DFT results

SG4 gives the (001) surface of Mg4CuGa (C2/c) (4.8 Å film) a work function of 3.47 eV.